First-principles data

Compound, Symmetry, System, Method, Remark, Result
PbIBr, Pnma, Se incorporated on the Br sublattice (Se_Br), hybrid DFT (HSE06), -, transition level above valence band (+3/+1) 0.67 eV; transition level below conduction band (+3/+1) 2.59 eV; transition level above valence band (+1/-1) 0.98 eV; transition level below conduction band (+1/-1) 2.28 eV
ThSiTe (1 1 6), I4/mmm, "outermost layer Te, subsurface Th", r²SCAN+rVV10, -, surface energy 0.9 J/m²
Cu2MgSiTeSe3, Cm, Al incorporated on the Mg sublattice (Al_Mg), r²SCAN with HSE06 band edges, -, unpaired electrons (charge +1) 0.00; unpaired electrons (charge 0) 1
cobalt boride (Co2B), I4/mcm, dilute solid solution of tungsten, DFT (r2SCAN), it replaces Co, heat of solution at saturation 1.33 eV; change of volume 6.2 Å³ per solute atom; solute moment 0.1 μB
monoclinic Ga2O3, -, "C incorporated on the O sublattice (C_O), Wyckoff 4i, at 0.5 0 0.76 in direct coordinates", r²SCAN with HSE06 band edges, further charges may be stable, zero phonon line (electron capture at charge +1) 2.24 eV; relaxation energy (electron capture at charge +1) 1.38 eV; mean phonon energy (electron capture at charge +1) 77 meV; lower bound on the Huang Rhys factor (electron capture at charge +1) 17.8; classical barrier to nonradiative capture (electron capture at charge +1) 0.13 eV; emission peak if radiative (electron capture at charge +1) 0.86 eV
titanium tin oxide (TiSn2O6), P4_2/mnm, "(1 1 0) face, outermost layer 3 O, subsurface Ti2Sn4O6, from the bulk band edges", DFT (r2SCAN), -, electron affinity 5.6 eV
CuAl3P2Se2, P-4m2, "N on Se's site, in the growth that favours it most", r²SCAN with HSE06 band edges, further charges may be stable, formation energy with Fermi level at valence band top (charge 0) 2.58 eV; formation energy with Fermi level at valence band top (charge -1) 3.28 eV
Ca4PtO6, R-3c, "(01-12) surface, ending in half a plane of Ca over O, O, Ca and PtO, from the bulk band edges", DFT (r2SCAN), -, ionization potential 2.4 eV
Al11O15N, P1, "missing Al atom (v_Al), position 1a, x/a = 0.27, y/b = 0.75, z/c = 0.74", r²SCAN with HSE06 band edges, -, unpaired electrons (charge +1) 0.00; unpaired electrons (charge 0) 1; unpaired electrons (charge -1) 0.00; unpaired electrons (charge -2) 1; unpaired electrons (charge -3) 0.00
Zr0.625Ru0.375O2, Pbcn, disordered solid solution, DFT (r2SCAN), -, formation energy -2.7 eV per atom
calcium palladium silicide (Ca2Pd2Si), Fdd2, "(1 0 0) face, outermost layer a half-occupied layer of Si, subsurface Ca", DFT (r2SCAN), -, tensile surface stress averaged over directions 1.2 N/m
yttrium bismuth telluride (Y5BiTe5), C2/m, "(0 1 0) face, outermost layer Y5BiTe5, subsurface Y5BiTe5", r²SCAN+rVV10, -, surface energy 0.5 J/m²
c-In2O3, -, C incorporated on the O sublattice (C_O), hybrid DFT (HSE06), C_O(+6) may not be converged, metastable transition level above valence band (+6/+5) 1.45 eV; metastable transition level below conduction band (+6/+5) 1.16 eV
Mg5Te4S, I-4m2, "neutral missing Mg atom (v_Mg), lattice site 4e, (x, y, z) = (0, 0, 0.39), at the Mg-rich chemical potential", r²SCAN+rVV10, -, formation energy 4.2 eV
CdInPSe, R3m, Li incorporated on the Cd sublattice (Li_Cd), DD-RSH-CAM, -, transition level above valence band (0/-1) 0.05 eV; transition level below conduction band (0/-1) 1.51 eV
NaPbB5O9, P2_1/c, "missing B atom (v_B), 4e site (0.41, 0.56, 0.13)", r²SCAN with HSE06 band edges, -, zero phonon line (electron capture at charge -2) 3.16 eV; relaxation energy (electron capture at charge -2) 1.28 eV; mean phonon energy (electron capture at charge -2) 61 meV; classical barrier to nonradiative capture (electron capture at charge -2) 0.68 eV; emission peak if radiative (electron capture at charge -2) 1.87 eV; emission width at 300 K (electron capture at charge -2) 0.73 eV